We ran PBE0-D3(BJ) on the gas-phase reaction Bi(SiH3)3 → Bi(SiH3)2 + SiH3 and found that its Bi-Si bond distance to the departing ligand in the reactant complex is 2.650 Å, its total bond order to the leaving ligand (Wiberg-Mayer analysis) is 0.99, its relaxed force constant of the dissociating bond is 125 N/m, its q_Bader(leaving ligand) in the reactant is 0.02 e and its vertical electronic dissociation energy (unrelaxed fragments) is 242 kJ/mol.